{"formula": "V2AlFe5", "sg": "C222", "xc": "MACE-MPA-0 (machine-learned potential)", "remark": "doubtful: the cell and its end members may not have kept one structure", "ΔH_mix relative to VAl3 (I4/mmm) and VFe3 (I4/mmm) [meV/atom]": -35.38}